Calculated properties

Calculations on the elementary step CO₂* → CO* + O* on O-covered Ru(0001) with 11.8 preadsorbed O atoms per nm² (supercell area of 1.02 nm²) with rev-vdW-DF2 yield a O-C distance in the transition state (breaking bond) of 1.84 Å, a magnitude of the transition state's imaginary frequency (rigid slab) of 348 cm-1, a net Bader charge on the adsorbate in the transition state of -0.73 e and a zero-point correction to the forward barrier of -0.06 eV.

With rev-vdW-DF2, we obtain for cyclopentadienyl formation on Mo(321) via cyclo[CH(O)CHCHCHCH]* → C5H5* + O* a O-C distance in the transition state (breaking bond) of 1.81 Å, a magnitude of the transition state's imaginary frequency (rigid slab) of 462 cm-1, a net Bader charge on the adsorbate in the transition state of -1.67 e and a zero-point correction to the forward barrier of -0.04 eV.